Calculated properties

When Sr2PtAmO6 [P21/c] is calculated with DFT-r2SCAN, the average net Bader charge per Sr atom is 1.62 e, the average net Bader charge per Pt atom is 1.62 e, the average net Bader charge per Am atom is 2.26 e and the average net Bader charge per O atom is -1.19 e.
When ZrHf2Ca3N6 [C2/m, #12] is calculated with DFT-r2SCAN, the average net Bader charge per Ca atom is 1.43 e, the average net Bader charge per Hf atom is 2.37 e, the average net Bader charge per Zr atom is 2.32 e and the average net Bader charge per N atom is -1.89 e.
When Ir2TaHfCa [I-4m2, #119] is calculated with DFT-r2SCAN, the average net Bader charge per Ca atom is 1.42 e, the average net Bader charge per Hf atom is 1.55 e, the average net Bader charge per Ta atom is 1.15 e and the average net Bader charge per Ir atom is -2.06 e.
We ran DFT-r2SCAN on Cu2PtPd5 [Pbam, #55] and found that its average net Bader charge per Pd atom is -0.07 e, its average net Bader charge per Pt atom is -0.33 e and its average net Bader charge per Cu atom is 0.35 e.